Simulation summary

[r2SCAN+rVV10] CaLa4Sb5 (Immm): reflectivity at 450 nm = 35 %, reflectivity at 550 nm = 30 %, reflectivity at 633 nm = 30 %, reflectivity at 650 nm = 30 %
[r2SCAN] RhIr2Pt (R3m): reflectivity at 450 nm = 76 %, reflectivity at 550 nm = 78 %, reflectivity at 633 nm = 79 %, reflectivity at 650 nm = 79 %